First-principles data

1. PtO2, sheet: HSE06@PBE electron affinity (EA) 4.78 eV
2. monoclinic SnGeO4 (P21/c, monoclinic): GLLB-SC computed E_g^dir 2.994 eV
3. cubic ZnCo2Ge (Fm-3m, cubic), in the FeCo2Ge lattice: DFT-PBEsol average Fermi velocity 2.667 10⁵ m/s, largest local spin magnetic moment μ_spin 0.091 μ_B
4. tetragonal Zn5S4Se (I-4m2, tetragonal), +1.2% (001) biaxial strain: optB88-vdW computed energy band gap 1.80 eV